Ru(chd)(CO)3* → Ru(cyclo[CH2CHCHCHCHCH])(CO)3* + H* on Ru(10-15)/NH (5.9 NH per nm²), 1.69 nm² cell, chd: 1,3-cyclohexadiene; optB88-vdW//rev-vdW-DF2 (remark: the same calculation in rev-vdW-DF2 missed its lab check on clean surfaces' barriers; the layer rearranges into a higher form than its reference, and a lower one may exist; an adsorbed state may be short-lived; the search may have missed a lower arrangement of the layer; DFT didn't follow the whole path); activation barrier relative to the adsorbed reactant 1.38 eV
CHCHCCHCO* → CHCHCCH* + CO* on Ir(100); optB88-vdW//rev-vdW-DF2 (remark: the same calculation in rev-vdW-DF2 missed its lab check); activation barrier relative to the adsorbed reactant 0.36 eV